DFT results

monoclinic RuTl2Cl2Br4 (C2/m, no. 12), (110) facet, 5.7 Å film by HSE06 (remark: doubtful: this k-mesh is coarse for a metal) → electron affinity 5.5 eV
Hf3Ti2S5Se5 (Cm), sheet, 2 layers by rVV10 → electron affinity 5.6 eV
BaBi2O6 (P-31m), (10-11) surface, 11.1 Å film by r2SCAN+rVV10 → electron affinity 5.5 eV
orthorhombic PdK2S2 (Cmc2_1, no. 36), (010) facet, 5.7 Å film by HISS+SOC → electron affinity 1.1 eV